DFT results

## Al3Ti4 (space group P6/mmm)
PET-MAD-S 1.6 (machine-learned potential) results
ΔHf: -0.39 eV/atom

## Mg2ScPd2 (space group C2/m)
PET-OMAD-S (machine-learned potential) results
ΔHf: -0.61 eV/atom

## LaScGe2O7 (space group C2)
optB88-vdW results
direction-averaged hole mass mh (harmonic mean): 1.862 mₑ

## ZnRa2SeO6 (space group Fm-3m)
DFT (PBEsol) results
volume per atom: 13.3 Å3/atom

## ScZnCuSe3 (space group Cm)
PET-OMat-S+D3(BJ) (machine-learned potential) results
frequency of the lowest Γ-point optical mode (negative values denote imaginary frequencies): 33.52 1/cm

## SnHfGe2O8 (space group P2/m)
DFT (PBEsol) results
electron effective mass: 0.26 mₑ

## ScAl2N3 (space group I-4m2), at 10 GPa
r2SCAN meta-GGA results
lattice constant a: 3.148 Å
unit-cell parameter c: 13.49 Å
density: 3.501 g/cm^3
mean nearest-neighbor separation: 1.910 Å
shortest Sc–neighbor distance in the first coordination shell: 2.044 Å
first-shell Sc bond distance (max.): 2.044 Å

## La2AuAl7 (space group P-4m2)
MACE-MPA-0 (machine-learned potential) results
compression modulus: 83 GPa

## ZnLuPO (space group R-3m)
r2SCAN meta-GGA results
calculated minimum direct band gap: 1.375 eV

## Na2Rb4AsP (space group P-6m2)
PET-OMat-S+D3(BJ) (machine-learned potential) results
elastic constant C44: 10.08 GPa
Poisson's ratio (Hill): 0.236
vL (polycrystal): 3.014 km/s
polycrystalline transverse sound velocity: 1.772 km/s
θD from elastic constants: 180.6 K

## Po3TeCl4 (space group Cm)
HSE06+D3(BJ) results
direction-averaged hole mass mh (harmonic mean): 0.771 mₑ
highest zone-center phonon frequency of the computed cell: 284.7 1/cm
mixing enthalpy with respect to C2/m PoCl and C2/m TeCl: -2.743 meV/atom

## chalcopyrite zinc silicon nitride, under an applied pressure of 3 GPa
DD-RSH-CAM results
calculated bandgap energy: 5.36 eV

## Zn6ZrLu (space group P-6m2)
MACE-MPA-0 (machine-learned potential) results
remark: doubtful: the cell is unstable against strain in DFT
elastic constant C44: 40.06 GPa
Poisson's ratio (Hill): 0.404

## InZn2LiSe4 (space group I-42m)
r2SCAN meta-GGA results
ΔHf: -0.94 eV/atom

## CuPdHf (space group I4mm)
HISS+SOC results
calculated bandgap energy: 0.00 eV

## Cu2AlBSe4 (space group I-4)
r2SCAN+rVV10 results
remark: doubtful: it includes the strain energy of another functional's geometry
ΔHf: -0.45 eV/atom